First-principles data

Calculations on Sc₂MoMn (space group P4mm) with DFT-HSE06 yield a density of states within about 0.2 eV of the Fermi level of 0.509 states/eV per atom and a mean Fermi velocity of 2.877 10⁵ m/s. With DFT-r2SCAN, we obtain for Ni substituting for Mn (site 1 of 2) in YScMn₂CSi₂ (space group Cm) (1 in 8) a density of states within about 0.4 eV of the Fermi level of 0.494 states/eV per atom, a spin polarisation near the Fermi level of -3.95 %, a net spin moment of the cell of 10.69 μB and a largest spin moment on one atom of 1.927 μB.